Relaxed structures from a DFT study of Ru substituting for Al at the Σ7 (321)[-111] symmetric tilt grain boundary in CsCl-type NiAl

They can include metastable forms and reference structures, such as a clean host or a free molecule. Learned potentials proposed many of the starting structures, and made any amorphous part.

A bicrystal and its third vector (Al101Ni102Ru), relaxed in r2SCAN:
204
Lattice="8.267 -6.1864 0.0044 6.6136 6.1864 -0.0043 0.0002 -0.0188 26.4967" pbc="T T T"
Ni 4.89 -1.066 0.622
Ni 9.851 -1.063 0.627
Al 2.413 -1.02 0.626
Al 7.376 -1.017 0.627
Al 12.337 -1.024 0.629
Ni 6.544 5.121 0.625
Al 7.396 -4.945 1.1
Al 4.091 1.243 1.084
Al 9.049 1.244 1.089
Ni 1.606 1.284 1.2
Ni 6.567 1.29 1.204
Ni 11.526 1.285 1.186
Ni 6.429 -2.777 2.074
Ni 11.393 -2.78 2.084
Al 3.992 -2.743 2.139
Al 8.957 -2.741 2.146
Al 5.651 3.446 2.149
Ni 8.088 3.407 2.073
Al 0.761 -0.501 2.81
Ni 3.259 -0.472 2.777
Al 5.723 -0.495 2.802
Ni 8.22 -0.466 2.783
Al 10.684 -0.5 2.803
Ni 13.177 -0.473 2.783
Ni 8.137 -4.507 3.536
Ni 4.831 1.678 3.529
Ni 9.79 1.68 3.525
Al 2.362 1.67 3.559
Al 7.324 1.679 3.566
Al 12.283 1.674 3.551
Al 7.337 -2.279 4.32
Al 12.304 -2.282 4.344
Al 8.99 3.901 4.325
Ni 4.868 -2.286 4.359
Ni 9.835 -2.293 4.376
Ni 6.526 3.9 4.383
Ni 1.561 -0.083 5.09
Al 4.042 -0.08 5.097
Ni 6.525 -0.077 5.082
Al 9.006 -0.073 5.099
Ni 11.486 -0.074 5.069
Al 13.962 -0.079 5.104
Ni 6.522 -4.051 5.842
Ni 3.202 2.121 5.85
Al 8.995 -4.075 5.878
Al 5.684 2.123 5.869
Ni 8.169 2.135 5.875
Al 10.649 2.118 5.859
Ni 3.239 -1.873 6.624
Al 5.709 -1.851 6.637
Ni 8.197 -1.864 6.609
Al 10.675 -1.842 6.642
Ni 4.909 4.336 6.665
Al 7.365 4.341 6.661
Al 7.317 0.367 7.349
Al 12.278 0.372 7.331
Ni 8.138 -5.862 7.422
Ni 4.828 0.338 7.392
Al 2.362 0.358 7.355
Ni 9.777 0.357 7.404
Al 7.35 -3.615 8.135
Al 4.036 2.56 8.117
Ni 4.865 -3.585 8.203
Ni 9.833 -3.575 8.22
Ni 6.525 2.621 8.214
Al 9.001 2.573 8.158
Ni 6.606 -1.413 8.911
Ni 11.566 -1.414 8.886
Ni 8.246 4.781 8.946
Al 4.075 -1.389 8.964
Al 9.031 -1.396 8.958
Al 5.697 4.839 9.14
Al 8.975 -5.43 9.635
Al 5.662 0.704 9.64
Al 10.62 0.683 9.648
Ni 3.133 0.819 9.597
Ni 8.081 0.798 9.598
Ni 13.011 0.863 9.556
Ni 4.891 2.904 10.336
Ni 8.212 -3.177 10.413
Ni 9.868 3.026 10.405
Al 5.737 -3.022 10.496
Al 7.383 3.16 10.523
Al 10.74 -2.928 10.553
Al 2.567 -1.013 11.412
Al 7.505 -1.017 11.435
Ru 12.545 -0.993 11.483
Al 7.362 -5.073 11.699
Al 4.079 1.199 11.738
Al 9.027 1.206 11.724
Ni 1.629 1.294 11.708
Ni 6.561 1.268 11.736
Ni 11.486 1.3 11.7
Ni 5.11 -0.936 11.944
Ni 10.09 -0.907 12.064
Ni 6.915 5.288 12.052
Al 5.694 3.331 12.674
Ni 6.64 -3.006 12.797
Al 4.101 -2.935 12.771
Al 9.041 -2.947 12.764
Ni 8.286 3.192 12.836
Ni 11.539 -3.027 12.871
Al 12.444 0.925 13.813
Ni 8.318 -5.117 13.863
Al 2.52 0.976 13.861
Al 7.495 0.996 13.865
Ni 5.022 1.051 13.869
Ni 9.975 1.06 13.872
Al 5.83 -1.265 14.355
Ni 8.308 -1.304 14.447
Al 10.791 -1.265 14.4
Ni 13.25 -1.319 14.44
Al 7.482 4.919 14.399
Ni 3.351 -1.314 14.464
Ni 6.774 -3.451 15.303
Ni 8.436 2.748 15.338
Al 9.219 -3.466 15.388
Ni 3.466 2.734 15.353
Al 5.909 2.724 15.355
Al 10.877 2.717 15.38
Ni 1.692 0.455 16.038
Al 4.189 0.471 16.048
Ni 6.655 0.455 16.023
Ni 11.614 0.467 16.027
Al 14.101 0.475 16.036
Al 9.148 0.474 16.051
Al 2.58 -1.698 16.819
Ni 5.077 -1.706 16.781
Al 7.539 -1.705 16.798
Ni 10.034 -1.708 16.791
Al 12.5 -1.696 16.81
Ni 6.717 4.484 16.768
Al 5.878 -3.923 17.572
Ni 8.341 -3.923 17.615
Al 2.57 2.257 17.583
Ni 5.04 2.27 17.609
Al 7.526 2.263 17.572
Ni 9.995 2.265 17.614
Al 0.899 0.047 18.344
Ni 3.38 0.052 18.331
Al 5.861 0.054 18.339
Ni 8.333 0.052 18.32
Al 10.82 0.052 18.342
Ni 13.299 0.059 18.321
Ni 6.694 -2.154 19.105
Ni 11.652 -2.154 19.113
Al 4.219 -2.143 19.116
Al 9.175 -2.142 19.118
Al 5.871 4.047 19.11
Ni 8.353 4.025 19.12
Al 7.503 -4.366 19.89
Ni 9.972 -4.347 19.868
Al 4.196 1.822 19.887
Ni 6.667 1.841 19.864
Al 9.156 1.815 19.885
Ni 11.628 1.84 19.857
Al 2.586 -0.385 20.606
Al 7.545 -0.387 20.603
Al 12.507 -0.386 20.602
Ni 5.078 -0.372 20.651
Ni 10.041 -0.377 20.658
Ni 6.735 5.812 20.655
Al 5.869 -2.59 21.4
Al 10.829 -2.592 21.405
Ni 5.043 3.554 21.442
Al 7.521 3.594 21.403
Ni 10.001 3.552 21.442
Ni 8.349 -2.633 21.451
Ni 6.611 -4.791 22.163
Al 9.134 -4.825 22.223
Ni 3.307 1.392 22.17
Al 5.825 1.359 22.223
Ni 8.266 1.393 22.158
Al 10.787 1.361 22.217
Ni 1.836 -0.813 22.858
Al 4.258 -0.766 22.887
Ni 6.798 -0.816 22.856
Al 9.219 -0.761 22.891
Ni 11.759 -0.812 22.857
Al 5.911 5.427 22.887
Al 7.483 -3.168 23.744
Ni 4.999 -3.063 23.663
Ni 9.958 -3.062 23.67
Al 4.174 3.028 23.735
Al 9.136 3.021 23.737
Ni 6.65 3.121 23.667
Al 2.44 0.984 24.671
Al 7.409 0.982 24.666
Al 12.367 0.984 24.669
Ni 3.351 -1.284 24.981
Ni 8.313 -1.287 24.984
Ni 13.273 -1.287 24.984
Al 5.84 -1.238 24.979
Al 10.801 -1.237 24.982
Al 7.491 4.947 24.978
Ni 4.84 0.92 25.104
Ni 9.8 0.913 25.142
Ni 8.146 -5.274 25.158
Al 9.129 -3.278 26.022
Ni 3.292 2.938 26.043
Al 5.819 2.905 26.018
Ni 8.25 2.937 26.043
Al 10.781 2.909 26.01
Ni 6.599 -3.247 26.052
